- the reaction CH3NH* → CH2NH* + H* on Si-terminated TaSi2(10-12): r2SCAN+rVV10//rev-vdW-DF2 (remark: the same calculation in rev-vdW-DF2 missed its lab check) activation barrier from the adsorbed reactant 1.70 eV
- fluorinated bixbyite In2O3(111), with 3.4 F per nm², reaction In* + F* + HNMe2(g) → In(NMe2)* + HF(g) at a top In atom (originally bonded to 3 O and 3 F), 1.78 nm² cell: HSE06-D3(BJ)//r2SCAN+rVV10 (remark: not checked against measurements) reaction energy of the ligand's uptake 0.65 eV